Computed values

| Compound | Symmetry | Case | Functional | Remark | Result |
|---|---|---|---|---|---|
| MgZnNBr | R3m | 1 GPa | r²SCAN+rVV10 | - | volume per atom 14.7 Å³ per atom |
| bismuth vanadium nitride Bi3V3N8 | Pm | [100] axis strained uniaxially by -1.6% | PBE | - | energy difference ΔE with respect to the unstrained lattice 0.878 meV atom⁻¹; uniaxial stress (+ tensile, − compressive) -1.052 GPa |
| gallium aluminum phosphide Ga4AlP5 | Cm | -1% (001) biaxial strain | HSE06@PBE | - | computed smallest direct gap 2.753 eV |
| BiSbTe3 | - | sheet, +4.5% biaxial strain in its plane | HSE06 | doubtful | ionization potential (IP) 5.74 eV |
| CoMg3O4 | Pm | - | PBEsol | - | heat of formation -2.11 eV atom⁻¹ |
| In6NI3 | Fm-3m | - | PBEsol | - | volume per atom 34.2 Å³ per atom |
| lead hafnium titanium oxide Pb2HfTiO6 | Pmm2 | -0.5% (001) biaxial strain | PBEsol | - | largest O–ligand distance in the first coordination shell 2.275 Å; ε_zz (z normal to the (001) plane) 0.770 % |
| SmAgGa3 | I-4m2 | on the lattice of SmCuGa3 | r2SCAN | - | D(E) averaged from about 0.2 eV below to about 0.2 eV above E_F 0.832 states/eV per atom; spin polarization near the Fermi level 66.44 %; maximum atom-resolved spin moment 5.329 μB |
| SnSi4C5 | P3m1 | +3% uniaxial strain along [11-20] | PBEsol | - | mean strain normal to the load axis -0.503 % |
| HfTiS4 | P-3m1 | - | PBE+D3(BJ) | - | volume per atom 19.9 Å³ per atom |
| HfGeO4 | P-421m | - | r2SCAN | - | heat of formation -2.80 eV atom⁻¹ |
| Mg2Br3I | P3m1 | [11-20] axis strained uniaxially by -1.5% | PBE+D3(BJ) | - | lattice parameter a 3.900 Å; c 12.82 Å; mass per unit volume 4.123 g/cm³; mean nearest-neighbor separation 2.708 Å; shortest bond length from I to its first coordination sphere 2.849 Å; largest I–ligand distance in the first coordination shell 2.864 Å |
| manganese bismuth telluride MnBi2Te4 | - | ultrathin sheet | HSE06 | - | computed VBM–CBM gap 1.47 eV |
| copper zinc telluride CuZn2Te3 | P3m1 | 2 GPa | PBEsol | - | computed VBM–CBM gap 0.00 eV |
| potassium gadolinium iridium sulfide KGdIr2S6 | P4/mmm | 4 GPa | PBE | doubtful | lattice parameter a 4.532 Å; c 9.583 Å; mass per unit volume 6.524 g/cm³; mean nearest-neighbor separation 2.485 Å; shortest bond length from Gd to its first coordination sphere 2.938 Å; largest Gd–ligand distance in the first coordination shell 3.204 Å |
| tungsten molybdenum rhenium sulfide W2MoReS8 | P-6m2 | [1-100], [11-20] shear strain component = +4.5% | r²SCAN+D3(BJ) | - | D(E) averaged from about 0.4 eV below to about 0.4 eV above E_F 0.285 states/eV per atom; energy difference ΔE with respect to the unstrained lattice 7.392 meV atom⁻¹; stress in shear 2.970 GPa |
| platinum iridium silicide PtIrSi | Pm | - | r2SCAN | - | D(E) averaged from about 0.2 eV below to about 0.2 eV above E_F 0.545 states/eV per atom |
| niobium tungsten sulfide NbWS4 | - | ultrathin sheet, ε_biax = +3% in plane | PET-OMat-S (machine-learned potential) | - | energy difference ΔE with respect to the unstrained lattice 25.14 meV atom⁻¹; mean in-plane stress (σ_xx + σ_yy)/2 (negative in compression) 4.046 N/m |
| cubic lead titanate | Pm-3m | - | GLLB-SC | - | computed VBM–CBM gap 3.05 eV |
| Hg3AsSe4I | - | ultrathin sheet, ε_biax = +1% in plane | HSE06@PBE | - | computed smallest direct gap 2.698 eV |
| Li2GeMoS6 | R3 | - | PBE | - | computed VBM–CBM gap 0.00 eV |
| Pt-Sn compound PtSn2 | Fm-3m | in the PtGa2 lattice | PBE | - | D(E) averaged from about 0.2 eV below to about 0.2 eV above E_F 0.275 states/eV per atom; mean Fermi speed 8.209 10⁵ m/s; shear modulus (VRH average) 27.29 GPa; Hill-averaged Young's modulus 79.48 GPa; c11 351.3 GPa; c12 276.5 GPa |
| InAlAsBi | Pmm2 | - | RPBE | - | volume per atom 32.4 Å³ per atom |
| W4GeSi7 | Amm2 | - | PBEsol | - | volume per atom 13.6 Å³ per atom |
| indium scandium nitride InScN2 | P4/mmm | - | MACE-MPA-0 (machine-learned potential) | - | volume per atom 12.3 Å³ per atom |
| GeHf5N8 | I-4 | - | PBE | - | mass per unit volume 8.611 g/cm³; mean nearest-neighbor separation 1.991 Å; lattice parameter a 7.569 Å; c 7.252 Å; average distance from the Hf site to its 4 nearest neighbors 2.062 Å |
| antifluorite potassium telluride | - | [001], [110] shear strain component = +6.75% | LDA | - | energy difference ΔE with respect to the unstrained lattice 4.325 meV atom⁻¹; stress in shear 0.494 GPa |
| NaYZr2O6 | Fm-3m | - | revPBE | doubtful: it includes the strain energy of another functional's geometry | energy per atom referenced to the Amm2 structure 189.8 meV atom⁻¹ |
| HgZnSSe | P3m1 | - | SevenNet-l3i5 (machine-learned potential) | - | volume per atom 25.3 Å³ per atom |
| ScBN2 | R3m | 1.5 GPa | PBEsol | - | lattice parameter a 2.961 Å; c 15.37 Å; mass per unit volume 3.577 g/cm³; mean nearest-neighbor separation 1.696 Å; average distance from the B site to its 4 nearest neighbors 1.716 Å |
| potassium silver bromide KAgBr2 | P-3m1 | - | PBE | without LO-TO splitting | highest-frequency Γ mode without LO–TO splitting 138 1/cm |
| barium strontium lead oxide BaSr2Pb3O9 | P-3m1 | - | PBE | - | volume per atom 16.1 Å³ per atom |